DFT-PBEsol run on Al4AuGaSc (#123) finished: heat of formation = -0.3 eV atom⁻¹
MACE-MPA-0+D3(BJ) (machine-learned potential) run on Cu2YGaSe4 (I-42m) finished: heat of formation = -0.7 eV atom⁻¹
SCAN+rVV10 run on MoS6SnW (#8) finished: heat of formation = -0.6 eV atom⁻¹
r²SCAN+SOC run on GeI6TlY (#149) finished: heat of formation = -1.1 eV atom⁻¹
DFT-PBEsol run on CdS4SeZn4 (#119) finished: heat of formation = -0.7 eV atom⁻¹
r²SCAN+SOC run on Ca2La4Pd3Pt3 (#139) (remark: doubtful: it includes the strain energy of another functional's geometry) finished: heat of formation = -0.9 eV atom⁻¹
DFT-PBEsol run on CsKPdCl4 (Pmmm) finished: heat of formation = -1.5 eV atom⁻¹
DFT (r2SCAN) run on ordered ScGa0.5Al1.5 (#25) finished: heat of formation = -0.6 eV atom⁻¹
DFT (r2SCAN) run on ordered Zn0.2Cd0.8Se (#160) finished: heat of formation = -0.8 eV atom⁻¹
SOGGA run on Zr2Ni2Sn (Cmmm) finished: heat of formation = -0.6 eV atom⁻¹
DFT-PBEsol run on Al3MgRu2 (#123) finished: heat of formation = -0.5 eV atom⁻¹
DFT (LDA) run on CoNiSe6Y2 (#148) finished: heat of formation = -1.0 eV atom⁻¹